Computed values

At the r²SCAN+U+rVV10 level, V2Te2O7F2 (space group P-1) (calculated at 300 K) shows a lattice thermal conductivity (a) of 3.1 W/(m K), a lattice thermal conductivity (b) of 1.4 W/(m K) and a lattice thermal conductivity (c) of 3.2 W/(m K).

At the r²SCAN level, baryte (barium sulphate) (calculated at 300 K) shows a lattice thermal conductivity of 1.1 W/(m K), an isotopically pure lattice thermal conductivity of 1.1 W/(m K), a lattice thermal conductivity in 100 nm grains of 0.98 W/(m K), a lattice thermal diffusivity of 0.56 mm²/s and a heat capacity weighted anharmonic linewidth percent of frequency of 4.0. When BaSO4 (Pnma) is measured, the thermal conductivity is 1.33 W/(m K) (barite, polycrystal, 298 K).